Simulation summary

Q: What does r2SCAN give for SrPt2Cu3 in P6/mmm (on the lattice of SrPt2Au3)?
A: The lowest zone-center optical phonon frequency (negative if imaginary) is 31.36 1/cm.

Q: What does r2SCAN give for orthorhombic Cd2S3Se2Zn3 in Imm2 ((010) in-plane biaxial strain of +3%, no out-of-plane cell relaxation)?
A: The lowest zone-center optical phonon frequency (negative if imaginary) is 45.26 1/cm, the mean electronic dielectric constant ε∞ is 5.963 and the zero-frequency electronic refractive index (directional average) is 2.442.

Q: What does PBEsol give for tetragonal Au2PtY in I4/mmm?
A: The lowest zone-center optical phonon frequency (negative if imaginary) is 77.91 1/cm.

Q: What does PBEsol give for wurtzite AlN ((10-10) in-plane biaxial strain of -3.6%)?
A: The lowest zone-center optical phonon frequency (negative if imaginary) is 233.5 1/cm, the directionally averaged lattice thermal conductivity κL at 300 K is 354.5 W/m·K, the in-plane (⊥ c) lattice thermal conductivity at 300 K is 354.8 W/m·K, the c-axis κ_lat at 300 K is 353.9 W/m·K and the orientation-averaged phonon thermal conductivity at 300 K for isotopically pure material is 355.0 W/m·K.
Experimentally, unstrained AlN (P63mc) has a thermal conductivity of 180 W/(m K) (substrate ceramic) and a thermal conductivity of 170 W/(m K) (packaging ceramic). Experimentally, unstrained AlN (wurtzite, P63mc) has a thermal conductivity of 180 W/(m K) (ceramic).

Q: What does SevenNet-l3i5 (machine-learned potential) give for cubic PRhRu in F-43m?
A: The lowest zone-center optical phonon frequency (negative if imaginary) is 170.9 1/cm.

Q: What does PBEsol give for β-cristobalite O2Si in I-42d?
A: The lowest zone-center optical phonon frequency (negative if imaginary) is 126.1 1/cm.

Q: What does r2SCAN give for hexagonal Li2Sr in P6/mmm?
A: The lowest zone-center optical phonon frequency (negative if imaginary) is 127.5 1/cm.

Q: What does HSE06 give for CeSnO4 in P4/mmm (-4.5% biaxial strain in the (001) plane)?
A: The lowest zone-center optical phonon frequency (negative if imaginary) is -322.2 1/cm.